We ran DFT (r2SCAN) on CFe$_{2}$ (I4/mcm, No. 140) (lattice parameters set to Fe$_{2}$B values) and found that its average nearest-neighbour interatomic distance is 2.149 Å and its average distance from the C site to its 10 nearest neighbors is 2.155 Å. We ran DFT (r2SCAN) on rock-salt CdO (lattice parameters set to CaO values) and found that its average nearest-neighbour interatomic distance is 2.397 Å and its average distance from the Cd site to its 6 nearest neighbors is 2.397 Å. When Se$_{2}$Sn (I$\bar{4}$2d, No. 122) (lattice parameters set to GeSe$_{2}$ values) is calculated with DFT (r2SCAN), the average nearest-neighbour interatomic distance is 2.523 Å and the average distance from the Sn site to its 4 nearest neighbors is 2.523 Å. When tellurantimony (Sb$_{2}$Te$_{3}$) (+1.2% shear, axes [11$\bar{2}$0] and [0001]) is calculated with r²SCAN+D3(BJ), the average nearest-neighbour interatomic distance is 3.027 Å, the min. Sb–1NN distance is 2.994 Å and the longest Sb bond length in the first coordination shell is 3.167 Å. We ran hybrid DFT (HSE06) on Rb2NaTa3O9 (P-3m1) (on the lattice of K2NaTa3O9) and found that its average nearest-neighbour interatomic distance is 2.147 Å and its average distance from the Rb site to its 12 nearest neighbors is 2.816 Å. When ZnZr$_{5}$ (P$\bar{6}$2m, No. 189) (+1.5% shear, axes [1$\bar{1}$00] and [11$\bar{2}$0]) is calculated with DFT (r2SCAN), the average nearest-neighbour interatomic distance is 3.039 Å, the min. Zr–1NN distance is 2.965 Å and the longest Zr bond length in the first coordination shell is 3.250 Å. When ordered Sn$_{0.5}$Si$_{0.5}$S$_{2}$ (I$\bar{4}$, No. 82) (lattice parameters set to GeSiS$_{4}$ values) is calculated with DFT (r2SCAN), the average nearest-neighbour interatomic distance is 2.162 Å and the average distance from the Sn site to its 4 nearest neighbors is 2.404 Å. We ran DFT (r2SCAN) on zinc-blende CdS (F-43m) (+1.5% uniaxial strain along [111], other dimensions held) and found that its average nearest-neighbour interatomic distance is 2.559 Å, its min. Cd–1NN distance is 2.559 Å and its longest Cd bond length in the first coordination shell is 2.564 Å. When Cd3Zn3S2Te4 (Cm) (+1.5% biaxial strain in the (001) plane, other dimensions held) is calculated with hybrid DFT (HSE06), the average nearest-neighbour interatomic distance is 2.574 Å, the min. S–1NN distance is 2.392 Å and the longest S bond length in the first coordination shell is 2.690 Å. We ran DFT (r2SCAN) on NbO$_{5}$V (Ama2, No. 40) (biaxially strained by +3.6% in the (001) plane, cell otherwise fixed) and found that its average nearest-neighbour interatomic distance is 1.714 Å, its min. V–1NN distance is 1.720 Å and its longest V bond length in the first coordination shell is 1.725 Å. We ran DFT (r2SCAN) on Co$_{2}$HfSi$_{2}$ (I4/mmm, No. 139) (biaxially strained by +1.5% in the (100) plane, cell otherwise fixed) and found that its average nearest-neighbour interatomic distance is 2.364 Å, its min. Co–1NN distance is 2.234 Å and its longest Co bond length in the first coordination shell is 2.244 Å. We ran DFT (r2SCAN) on Cd$_{2}$Ti (P4/nmm, No. 129) (lattice parameters set to TiAg$_{2}$ values) and found that its average nearest-neighbour interatomic distance is 2.855 Å and its average distance from the Cd site to its 12 nearest neighbors is 2.914 Å. When Cs$_{2}$CuF$_{6}$Pb (Fm$\bar{3}$m, No. 225) (lattice parameters set to Cs$_{2}$AgPbF$_{6}$ values) is calculated with DFT (r2SCAN), the average nearest-neighbour interatomic distance is 2.374 Å and the average distance from the Cu site to its 6 nearest neighbors is 2.101 Å. When PPd$_{2}$ (Fm$\bar{3}$m, No. 225) (lattice parameters set to Cu$_{2}$P values) is calculated with DFT (r2SCAN), the average nearest-neighbour interatomic distance is 2.358 Å and the average distance from the Pd site to its 4 nearest neighbors is 2.358 Å. We ran DFT (r2SCAN) on AlAs$_{5}$GaIn$_{3}$ (Cm, No. 8) (lattice parameters set to In$_{3}$GaAlP$_{5}$ values) and found that its average nearest-neighbour interatomic distance is 2.427 Å and its average distance from the As site to its 4 nearest neighbors is 2.482 Å. We ran DFT (r2SCAN) on AlAu$_{6}$Ta (P4/mmm, No. 123) (lattice parameters set to TaPt$_{6}$Al values) and found that its average nearest-neighbour interatomic distance is 2.764 Å and its average distance from the Au site to its 12 nearest neighbors is 2.782 Å.